{"compound": "UPt2Sn", "space_group": "P63/mmc, No. 194", "system": "+1.6% biaxial strain in the (0001) plane", "method": "BEEF-vdW", "net magnetic moment [μB/atom]": 0.58}
{"compound": "C8H32B6CrO2", "space_group": "P21/c, No. 14", "method": "optB88-vdW", "remark": "not the ground state; doubtful: the run may have ended in a false, metastable or unconverged electronic or spin state", "largest spin moment on one atom [μB]": 1.823}
{"compound": "ErZrBi", "space_group": "P4/nmm, No. 129", "system": "at 3 GPa", "method": "r2SCAN", "net magnetic moment [μB/atom]": 0.89}
{"compound": "ScTiCu", "space_group": "P-62m, No. 189", "method": "r2SCAN", "density [g/cm³]": 4.866, "mean distance to the nearest neighbour [Å]": 2.574, "lattice constant a [Å]": 6.498, "lattice constant c [Å]": 4.378, "mean distance from the Cu site to its first shell of neighbours [Å]": 2.618}
{"compound": "Cd2Pb3Sn3S8", "space_group": "Pmm2, No. 25", "system": "+1.5% uniaxial strain along [100], other dimensions held", "method": "r²SCAN0", "computed smallest direct gap [eV]": 0.963}
{"compound": "C7H3ClN2O2", "space_group": "P-1", "system": "at 3 GPa", "method": "HSE06+D3(BJ)", "computed band gap [eV]": 3.55}
{"compound": "MgZn2Cl6", "space_group": "C2/m, No. 12", "system": "-0.75% biaxial strain in the (001) plane", "method": "PBE0", "computed band gap [eV]": 6.69}
{"compound": "Pd5Ag2Se", "space_group": "I4mm, No. 107", "method": "optB86b-vdW", "formation energy [eV/atom]": -0.06}